Simulation summary

r2SCAN meta-GGA predicts that BeZnSe$_2$ (space group #31) has a C44 of 53.8 GPa, a C55 of 52.1 GPa and a C66 of 27.2 GPa.

r2SCAN meta-GGA predicts that Au$_2$CuLa$_8$ (space group #12) has a C46 of 2.4 GPa.

r²SCAN+rVV10 gives C10H10Br8N2Sn (space group P-1) a C44 of 9.9 GPa, a C55 of 5.1 GPa, a C66 of 6.9 GPa, a C14 of -1.6 GPa, a C15 of -1.2 GPa and a C16 of 0.3 GPa.

r2SCAN meta-GGA predicts that V$_2$TbK$_2$RbO$_8$ (space group #164) has a C11 of 115 GPa, a C12 of 33.4 GPa, a C13 of 23.6 GPa, a C33 of 75.8 GPa, a C44 of 21.4 GPa and a C14 of -7.6 GPa.